[PBEsol] monoclinic Tc2P3 (No. 12), V(Tc) (q = 0) center (6-fold site), 30-atom supercell, P-rich conditions: defect formation energy = 1.52 eV
[PBEsol] monoclinic Pb7Se4Te3 (No. 8), Te(i) (q = 0) center, 42 atoms per supercell, pure elements as reference: defect formation energy = 2.03 eV